Simulation summary

Ni₅Si₃ [Pbam] was studied in PBE, where its formation energy equals -0.48 eV per atom.

Within r2SCAN+rVV10, Cs₂AgTaS₄ [Fddd] is found to have a formation energy of -1.25 eV per atom.

YPdTl [P-62m] was studied in PBE, where its formation energy equals -0.66 eV per atom.

V₃Se₇ [C2/m] was studied in PBE, where its formation energy equals -0.61 eV per atom.

Ba₃Si₂O₄Te₃ [R3m] was studied in HSEsol, where its formation energy equals -2.37 eV per atom.

Within r2SCAN+rVV10, MnP₂O₇ [P2₁] is found to have a formation energy of -2.25 eV per atom.

Within PBE, ullmannite-type IrSbSe is found to have a formation energy of -0.44 eV per atom.

HeLaOBr [P4/nmm] was studied in r2SCAN+rVV10, where its formation energy equals -2.45 eV per atom.

Within HSE06, YAlTeO6 [P312] is found to have a formation energy of -2.45 eV per atom.

CaIrO3-type sodium nickel trifluoride was studied in r2SCAN+rVV10, where its formation energy equals -2.59 eV per atom.

Within r2SCAN, YFe₄Al₈ [I4/mmm] is found to have a formation energy of -0.38 eV per atom.

CsSn₂I₆ [Fd3̄m] was studied in r2SCAN+rVV10, where its formation energy equals -0.63 eV per atom.

Within r2SCAN, Rb2Sr(O2)2Ne [I-42d] is found to have a formation energy of -1.35 eV per atom.

Within PBE, Li5Zn2Al [P21/m] is found to have a formation energy of -0.17 eV per atom.

Within r2SCAN, CeRu₄B₄ [P4₂/nmc] is found to have a formation energy of -0.52 eV per atom.

SiNBr [Pca2₁] was studied in r2SCAN, where its formation energy equals -1.12 eV per atom.

Cu2NiSnS4 [I-4] was studied in r2SCAN+rVV10, where its formation energy equals -0.42 eV per atom.

Within r2SCAN, BaSmIr [Pnma] is found to have a formation energy of -0.46 eV per atom.

Within r2SCAN, NaMo₆Se₈ [R3̄] is found to have a formation energy of -0.71 eV per atom.

Within HSE06, Cs₂ScAlS₄ [C2/c] is found to have a formation energy of -1.63 eV per atom.

TlMgPS₄ [C2/m] was studied in r2SCAN+rVV10, where its formation energy equals -0.77 eV per atom.

RbVI3 [P63/mmc] was studied in r2SCAN, where its formation energy equals -1.21 eV per atom.

NiNbO₄ [C2/m] was studied in r2SCAN+U, where its formation energy equals -2.09 eV per atom.

Ta₃WSiTe₄ [C2/m] was studied in r2SCAN+rVV10, where its formation energy equals -0.46 eV per atom.

Within r2SCAN, lithium indium disulfide [Pm] is found to have a formation energy of -1.11 eV per atom.

Within r2SCAN, CaGaSi [P6₃/mmc] is found to have a formation energy of -0.54 eV per atom.

Within r2SCAN+U, MnAs₂O₇ [C2] is found to have a formation energy of -1.46 eV per atom.

Within r2SCAN+rVV10, cobaltous bromide [P3̄m1] is found to have a formation energy of -0.63 eV per atom. When it is measured, the formation enthalpy is -220.9 kJ/mol (C6, 298 K).

Within PBEsol, Mg2Ni20B7 [Fm-3m] is found to have a formation energy of -0.28 eV per atom.

Within PBE, Ba₃Hg₂As₄ [C2/m] is found to have a formation energy of -0.80 eV per atom.

Within r2SCAN, Mn₂CoSnN [P4/mmm] is found to have a formation energy of -0.18 eV per atom.

Li3CaAsTe [Pmc21] was studied in r2SCAN, where its formation energy equals -1.17 eV per atom.